DFT results

Al₂MgSe₄ [Fd-3m] / SevenNet-l3i5 (machine-learned potential) / Voigt–Reuss–Hill shear modulus 24.71 GPa / Hill-averaged Young's modulus 65.77 GPa / elastic tensor component C11 80.22 GPa / elastic tensor component C12 57.18 GPa / elastic tensor component C44 40.92 GPa / maximum phonon frequency at Γ (simulation cell) 383.1 cm-1